Simulation summary

bare Ru(0001), C atom (in C4H4S; bonded to H, C and S, and to Ru of the surface) of reacted thiophene (rearranged), coverage 0.99 per nm²
functional: PBEsol ΔSCF on r2SCAN+rVV10 geometries
remark: not checked against measurements; other products may be lower
core-level C 1s binding-energy shift (relative to C bonded to H, C and S in gaseous thiophene, after adding the adsorbate-free surface's work function): -1.33 eV

(110) surface of molybdenum with a 2×1 superstructure of oxygen in threefold hollows at half-monolayer coverage, C atom (in C4H10AlO; bonded to 3 H and Al) of reacted AlMe2(OiPr) (split into C4H10AlO (on Mo and O) and CH3 (on Mo)), at a coverage of 0.89/nm²
functional: PBEsol ΔSCF on r2SCAN+rVV10 geometries
remark: not checked against measurements; other products may be lower; the hole is probably overscreened in this small cell
C 1s core-level shift (CLS) with respect to carbon bonded to 3 H and one Al in the free dimethylaluminium isopropoxide molecule, after adding the work function of the surface without the adsorbate: -0.11 eV

amorphous SiO₂ with 4.1 OH groups/nm², C atom (in C6H16NSi; bonded to 3 H and C; one of 4 alike) of reacted SiH3(NiPr2) (split into C6H16NSi (on O) and H (on Si)), at a coverage of 0.69/nm²
functional: PBEsol ΔSCF on r2SCAN+rVV10 geometries
remark: not checked against measurements; one small patch, and a learned potential made the glass; the surface is metastable, as it has a lower form; other products may be lower
C 1s binding energy shift relative to C bonded to 3 H and C in gas-phase SiH₃(NiPr₂): -0.26 eV

amorphous Al₂O₃ with 7.2 OH groups/nm², C atom (in a molecule with no bond to the surface; bonded to H and 2 C; one of 2 alike) of intact adsorbed thiophene, at a coverage of 0.90/nm²
functional: PBEsol ΔSCF on r2SCAN+rVV10 geometries
remark: not checked against measurements; one small patch, and a learned potential made the glass; the surface is metastable, as it has a lower form; a bond of the surface opens
core-level C 1s binding-energy shift (relative to C bonded to H and 2 C in gaseous thiophene): -0.90 eV

amorphous HfO₂ with 6.7 OH groups/nm², C atom (in C3H9Si; bonded to 3 H and Si; one of 3 alike) of the adsorbed product of the step O-H* + SiMe3(NMe2) → O-SiMe3* + HNMe2, at a coverage of 0.84/nm²
functional: r2SCAN ΔSCF on r2SCAN+rVV10 geometries
remark: not checked against measurements; one small patch, and a learned potential made the glass; the product may have lower forms
C 1s binding energy shift vs. C bound to 3 H and Si in gas-phase DMATMS: -1.19 eV
initial-state term of the carbon 1s core-level shift (CLS), taking carbon bonded to 3 H and Si in an isolated (CH₃)₃SiN(CH₃)₂ molecule as zero: -0.13 eV
final-state component of the C 1s CLS vs C bonded to 3 H and Si in Me3SiNMe2(g): -1.06 eV

clean Ir(111), C atom (in CH3; bonded to 3 H, and to 2 Ir of the surface; one of 2 alike) of reacted SiMe3(NHSiMe3) (split into C4H13NSi2 (on Ir) and 2 × CH3 (on Ir)), at a coverage of 0.98/nm²
functional: RPBE ΔSCF on r2SCAN+rVV10 geometries
remark: not checked against measurements; other products may be lower
core-level C 1s binding-energy shift (relative to C bonded to 3 H and Si in gaseous SiMe3(NHSiMe3), after adding the adsorbate-free surface's work function): 0.38 eV

pristine TiN(100), C atom (bonded to O and 2 C) of intact adsorbed hexafluoroacetylacetone (enol), at a coverage of 0.86/nm²
functional: r2SCAN ΔSCF on r2SCAN+rVV10 geometries
remark: not checked against measurements; at best metastable, as a reacted form is lower
core-level C 1s binding-energy shift (relative to C bonded to O and 2 C in gaseous Hhfac, 1.23, 1.43 and 1.54 Å from its heavy neighbours, after adding the adsorbate-free surface's work function): -5.41 eV
initial-state part of the C 1s shift (relative to C bonded to O and 2 C in gaseous Hhfac, 1.23, 1.43 and 1.54 Å from its heavy neighbours, after adding the adsorbate-free surface's work function): -2.56 eV
final-state (screening) part of the C 1s shift (relative to C bonded to O and 2 C in gaseous Hhfac, 1.23, 1.43 and 1.54 Å from its heavy neighbours, after adding the adsorbate-free surface's work function): -2.85 eV

diamond (carbon), substitutional Y, charge -1, atom: C with 3 C at 1.47 Å and 1 Y at 1.99 Å, 2.0 Å from the defect
functional: HSE06 ΔSCF on r2SCAN geometries
remark: such values missed their lab check
C 1s core-level shift (CLS) referenced to the ideal bulk crystal: -3.87 eV

pristine AlN(101̄0), C atom (bonded to H and 2 C, and to Al of the surface) of intact adsorbed MgCp2, at a coverage of 1.08/nm²
functional: r2SCAN ΔSCF on r2SCAN+rVV10 geometries
remark: not checked against measurements; partly dissociated, with a bond stretched by over 18%
C 1s binding energy minus that of C bonded to H, 2 C and Mg in gaseous MgCp2: -0.33 eV
initial-state part of the C 1s shift (relative to C bonded to H, 2 C and Mg in gaseous MgCp2): 1.19 eV
final-state (screening) part of the C 1s shift (relative to C bonded to H, 2 C and Mg in gaseous MgCp2): -1.52 eV

clean Pt(111), C atom (in C3H9Si; bonded to 3 H and Si; one of 3 alike) of reacted SiMe3Cl (split into C3H9Si (on Pt) and Cl (on Pt)), at a coverage of 0.94/nm²
functional: r2SCAN ΔSCF on r2SCAN+rVV10 geometries
remark: not checked against measurements; other products may be lower
C 1s core-level shift (CLS) referenced to C with 3 H and one Si as neighbors in the free chlorotrimethylsilane molecule, with the adsorbate-free substrate's work function added: -1.46 eV
initial-state part of the C 1s shift (relative to C bonded to 3 H and Si in gaseous SiMe3Cl, after adding the adsorbate-free surface's work function): 0.58 eV
final-state (screening) part of the C 1s shift (relative to C bonded to 3 H and Si in gaseous SiMe3Cl, after adding the adsorbate-free surface's work function): -2.04 eV

Cl-terminated Si(100)-(2×1) (one Cl per dimer atom), C atom (in C7H6O; bonded to H, O and C, and to Si of the surface) of reacted benzaldehyde (inserted into a surface Si-Si bond), at a coverage of 0.85/nm²
functional: PBEsol ΔSCF on r2SCAN+rVV10 geometries
remark: not checked against measurements; other products may be lower
core-level C 1s binding-energy shift (relative to C bonded to H, O and C in gaseous benzaldehyde): -2.01 eV

bare amorphous InGaZnO4, C atom (bonded to 3 H and C; C-C 1.52 Å) of intact adsorbed AlMe2(OiPr), coverage 0.86 per nm²
functional: r2SCAN ΔSCF on r2SCAN+rVV10 geometries
remark: not checked against measurements; one small patch, and a learned potential made the glass
carbon 1s core-electron binding energy shift (ΔCEBE) relative to C bonded to 3 H and one C in gaseous (CH3)2AlOCH(CH3)2: -0.27 eV
initial-state part of the C 1s shift (relative to C bonded to 3 H and C in gaseous AlMe2(OiPr)): 0.79 eV
final-state (screening) part of the C 1s shift (relative to C bonded to 3 H and C in gaseous AlMe2(OiPr)): -1.06 eV

β-Si₃N₄(0001) termination carrying 6.0 OH + 6.0 NH per nm², C atom (in C3H9Si; bonded to 3 H and Si; one of 3 alike) of the adsorbed product of the step O-H* + SiMe3(NMe2) → O-SiMe3* + HNMe2, at a coverage of 0.67/nm²
functional: PBEsol ΔSCF on r2SCAN+rVV10 geometries
remark: not checked against measurements; the surface is metastable, as it has a lower form; the product may have lower forms
C 1s binding energy shift vs. C bound to 3 H and Si in gas-phase DMATMS: -0.09 eV

bare W(110), C atom (bonded to H and 2 C, and to 2 W of the surface; one of 2 alike) of intact adsorbed (2,4-dimethylpentadienyl)(ethylcyclopentadienyl)ruthenium, coverage 0.88 per nm²
functional: RPBE ΔSCF on r2SCAN+rVV10 geometries
remark: not checked against measurements; partly dissociated, with a bond stretched by over 18%
core-level C 1s binding-energy shift (relative to C bonded to H, 2 C and Ru in gaseous Ru(EtCp)(dmpd), 1.43, 1.43 and 2.19 Å from its heavy neighbours, after adding the adsorbate-free surface's work function): -0.71 eV